Al4SiGe3P4 in Cm | AK13 | mean high-frequency relative permittivity 8.303 | long-wavelength refractive index n∞ averaged over polarisation directions 2.881
NaBrF2 in P63/mmc | AM05 | mean high-frequency relative permittivity 2.420 | long-wavelength refractive index n∞ averaged over polarisation directions 1.556
SrAgO2 in C2/m, -1.2% uniaxial strain along [001] | PBEsol (remark: doubtful) | mean high-frequency relative permittivity 10.70 | long-wavelength refractive index n∞ averaged over polarisation directions 3.271
NaZnCdGaO₄ in I-4 | PBEsol+U | mean high-frequency relative permittivity 4.227 | long-wavelength refractive index n∞ averaged over polarisation directions 2.056
SrTeSO₆ in R3 | r2SCAN+D3(BJ)-ATM | mean high-frequency relative permittivity 2.378 | long-wavelength refractive index n∞ averaged over polarisation directions 1.542 | birefringence Δn (ne − no) 0.017
CuCdAlS3 in Cm | PBEsol (remark: doubtful) | mean high-frequency relative permittivity 7.116 | average lattice thermal conductivity at 300 K 6.947 W m-1 K-1 | κl,avg (300 K, no isotope scattering) 7.045 W m-1 K-1 | long-wavelength refractive index n∞ averaged over polarisation directions 2.667
B2PAs in P-4m2 | LDA (remark: doubtful) | mean high-frequency relative permittivity 9.505 | long-wavelength refractive index n∞ averaged over polarisation directions 3.083
Ca₃Ga₂As₄ in C2/c | PBEsol (remark: doubtful) | mean high-frequency relative permittivity 11.90 | long-wavelength refractive index n∞ averaged over polarisation directions 3.449
2H-barium nickelate, +1.5% biaxial strain in the (10-10) plane | PBEsol (remark: doubtful) | mean high-frequency relative permittivity 6.310 | long-wavelength refractive index n∞ averaged over polarisation directions 2.512
CsRb₅Au₄I₂ in C2 | PBEsol | mean high-frequency relative permittivity 3.524 | long-wavelength refractive index n∞ averaged over polarisation directions 1.877
CsRbAg₂Se₂ in P4mm | r2SCAN (remark: doubtful) | mean high-frequency relative permittivity 5.438 | long-wavelength refractive index n∞ averaged over polarisation directions 2.332
Ba₄As₂HBr in R-3m, +1.5% biaxial strain in the (0001) plane | PBEsol (remark: doubtful) | mean high-frequency relative permittivity 7.222 | long-wavelength refractive index n∞ averaged over polarisation directions 2.687
SrAs₂Se₃S in P1 | r2SCAN | mean high-frequency relative permittivity 7.064 | long-wavelength refractive index n∞ averaged over polarisation directions 2.658
K₂Mg₃GeP₄ in C222 | PBEsol (remark: doubtful) | mean high-frequency relative permittivity 7.096 | long-wavelength refractive index n∞ averaged over polarisation directions 2.664
In₂ZrF₆ in C2/m, -1% uniaxial strain along [100] | r2SCAN (remark: doubtful: the cell may not be fully relaxed) | mean high-frequency relative permittivity 3.194
NaSc₂NbO₆ in R3 | r2SCAN | mean high-frequency relative permittivity 4.200 | long-wavelength refractive index n∞ averaged over polarisation directions 2.049 | birefringence Δn (ne − no) -0.063